[PBEsol] titanium disilicide (#70), randomly distributed substitutional Al on Si sites, 9% of Si sites, equivalent to 6.2 per 100 total lattice sites: root mean square deviation (RMSD) of atomic positions from the lattice sites = 0.05 angstrom, maximum principal strain relative to the perfect crystal at equal volume, in any cell, ±2 percentage points = 0.2 %
[PBEsol] nickel monoaluminide (#221), randomly distributed substitutional Sn on Al sites, 50% of Al sites, equivalent to 25.0 per 100 total lattice sites (remark: the lattice partly rebuilt itself on relaxing; a cell changed shape, which a film might not allow): root mean square deviation (RMSD) of atomic positions from the lattice sites = 0.38 angstrom, maximum principal strain relative to the perfect crystal at equal volume, in any cell, ±2 percentage points = 6.1 %
[PBEsol] elemental tantalum (#229), randomly distributed substitutional Ir on Ta sites, N_defects/N_sites = 12.0/100: root mean square deviation (RMSD) of atomic positions from the lattice sites = 0.05 angstrom, maximum principal strain relative to the perfect crystal at equal volume, in any cell, ±2 percentage points = 0.2 %